Calculated properties

According to GFN1-xTB (tight binding), a two-dimensional (2D) nanosheet of PbSe (+1% equibiaxial in-plane strain) (remark: without LO-TO splitting) has a maximum zone-center phonon frequency (no LO-TO splitting) of 201 cm-1. At the LDA level, LiCdH₂ (P4/mmm, no. 123) shows a theoretical band gap of 0.00 eV. At the PBEsol level, GaAlBN₃ (P3m1, no. 156) (at 4.5 GPa) shows an electron band mass of 0.38 mₑ. According to PBEsol, CdZnTi₂O₆ (R3, no. 146) has a mean atomic volume of 10.9 Å³ per atom. According to PBE+D3(BJ), AlB₂As₃ (P-6m2, no. 187) (at 2 GPa) has a density of states within about 0.4 eV of the Fermi energy of 0.261 states/eV per atom. According to PBE, Pt2Ru2GeSi3 (Pm) (remark: doubtful) has a density of states within about 0.2 eV of the Fermi energy of 0.114 states/eV per atom. At the PBE+D3(BJ) level, SnTiSSe₃ (P3m1, no. 156) shows a ΔEf of -0.76 eV/atom. According to LDA, Sn₂S₂SeTe (P3m1, no. 156) (ε_[0001] = -1.5%, uniaxial) has a density of states within about 0.4 eV of the Fermi energy of 0.283 states/eV per atom. According to PBEsol, Ca₂LaCP (P4mm, no. 99) (under biaxial strain of +0.75% in the (001) plane) has a mean atomic volume of 24.7 Å³ per atom. At the PBE level, WMoCo₆ (P-6m2, no. 187) (+2% axial strain along [11-20] at fixed cross-section) shows a density of states within about 0.2 eV of the Fermi energy of 0.710 states/eV per atom, a spin polarization ratio near the Fermi energy of -19.60 %, a max. atomic spin moment ms of 0.403 Bohr magnetons, an E_strain of 6.053 meV atom⁻¹ and a uniaxial tensile stress (negative in compression) of 8.569 GPa. At the PBE level, Pd₂BiAs (P-6m2, no. 187) shows a mean atomic volume of 20.6 Å³ per atom. According to PBE+D3(BJ), AlBAsSb (R3m) (+1.5% biaxial strain in the (0001) plane) has a mean atomic volume of 21.4 Å³ per atom. According to RPBE, a two-dimensional (2D) nanosheet of In₂GaSe₄ (+3% equibiaxial in-plane strain) (remark: doubtful) has a WF of 3.98 eV. At the PBE level, HfTa2 (Fd-3m) (on the lattice of HfV2) shows a theoretical band gap of 0.00 eV. At the r2SCAN level, Au3CuSn4 (P2/m) (-3% uniaxial strain along [001]) shows a density of states within about 0.2 eV of the Fermi energy of 0.314 states/eV per atom, an E_strain of 3.525 meV atom⁻¹ and a uniaxial tensile stress (negative in compression) of -1.825 GPa. At the PBE level, Ge₃SiO₈ (Imm2, no. 44) shows a ρ of 5.556 g/cm^3, a mean nearest-neighbour (NN) spacing of 1.847 angstrom, an a of 6.256 angstrom, a b of 6.262 angstrom and a cell length c of 11.41 angstrom.